First-principles data

| Crystal | Symmetry | Case | Functional | Calculated band gap [eV] |
|---|---|---|---|---|
| Ti6Cd2P | P-62m | on the lattice of Ti6Ga2P | DFT-PBEsol | 0.0 |
| NiGe2 | C2/m | - | r2SCAN+rVV10 | 0.0 |